* model SiOCH: methylated a-SiO$_{2}$, 2.8 Si-CH$_{3}$ nm⁻², 1.4 OH nm⁻², reaction BuNH2 → C4H10N* + H* (by N-H scission, opening one of the surface's Si-O bonds; BuNH2 = butylamine), A = 1.45 nm² per cell: ωB97M-V//r²SCAN+rVV10 (remark: not checked against measurements; one patch of a glass that a learned potential made; the slab may have a lower form) reaction energy (from the separated reactants to the adsorbed products) -0.51 eV
* clean GaAs(110) surface, reaction In(CH3)3(g) → In(CH3)2* + CH3* (dissociative adsorption; In(CH3)2 goes to the As atom and CH3 to the Ga atom) at two top atoms that surface each other across a trough (bare Ga and bare As), A = 1.35 nm² per surface cell: HSE06-D3(BJ)//r²SCAN+rVV10 (remark: not checked against measurements) reaction energy (from the separated reactants to the product) -1.65 eV
* the reaction CH2CNC* → CHCNC* + H* on Ru(10-15): rev-vdW-DF2 (remark: not checked against measurements) reaction energy (each species adsorbed separately) -0.11 eV
* *CHNH$_{2}$ → *CNH$_{2}$ + *H on NiSi$_{2}$(111) (Si-terminated): optB88-vdW//rev-vdW-DF2 (remark: not checked against measurements) reaction energy (each species adsorbed separately) 0.67 eV
* elementary step CH$_{4}$* → CH$_{3}$* + H* on the Si-terminated (011) surface of PtSi (axes b < a < c): RPBE//rev-vdW-DF2 (remark: not checked against measurements) reaction energy (each species adsorbed separately) -0.95 eV
* *MoO$_{2}$Br → *MoOBr + *O on Mo$_{3}$Si(110) (Si-terminated): optB88-vdW//rev-vdW-DF2 (remark: this method puts whole depositions too far uphill) reaction energy (each species adsorbed separately) 0.14 eV
* CCHCHCHC(a) → CCHCHCC(a) + H(a) on RhAl(110)-Al/Rh: RPBE//rev-vdW-DF2 (remark: not checked against measurements) reaction energy (each species adsorbed separately) 0.69 eV
* decomposition of surface-bound CN into carbon and N adatoms on Ir(211): rev-vdW-DF2 (remark: not checked against measurements) reaction energy (each species adsorbed separately) -0.10 eV